Simulation summary

Task: estimate the r2SCAN+rVV10 result for (Mg, Zr)-codoped GaN in the rocksalt structure (12.5% and 12.5% of cation sites, respectively) (unstressed, disorder represented by a single Ga36Mg6Zr6N48 quasirandom cell).
Answer: volume per cation 19.72 Å^3

Task: estimate the HSE06 on r2SCAN geometries result for an O atom (bonded to 2 In and 1 Ga at 1.93 to 2.21 Å) in amorphous In-Ga-Zn oxide (In:Ga:Zn = 1:2:1) (defect-free, quenched sample 1) (remark: such values missed their lab check; a learned potential made the glass; the sign means little, as η is near 1).
Answer: oxygen-17 quadrupolar coupling C_Q -3.48 MHz

Task: estimate the DFT (r2SCAN) result for an O atom (bonded to 1 Ga and 3 Zn at 1.92 to 2.08 Å) in amorphous InGaZnO4 with a low mass density of 5.53 g cm⁻³ (quenched sample no. 6, free of defects) (remark: such values missed their lab check; a learned potential made the glass).
Answer: oxygen-17 quadrupolar coupling C_Q -1.86 MHz and EFG asymmetry parameter η 0.20

Task: estimate the r2SCAN+rVV10 result for the reaction Ru(chd)(CO)2* + H2 → Ru(chd)(CO)2(H2) (which leaves the surface) on amorphous SiO2 with 4.1 OH per nm², carrying the product of Ru(chd)(CO)3 → Ru(chd)(CO)2* + CO (1.45 nm² surface unit cell) (remark: not checked against measurements; one patch of a glass that a learned potential made; the precursor's own reaction is doubtful; the slab has a lower form).
Answer: ΔE, separated reactants → adsorbed products -0.41 eV, reaction energy between isolated reactants and isolated products 0.29 eV and ΔE_des (gaseous product) 0.70 eV